Calculated properties

At the GGA-PBEsol level, In2GaAl2N5 (indium gallium aluminum nitride) in R3m ((0001) in-plane biaxial strain of +2.4%) shows a calculated band gap of 0.7 eV.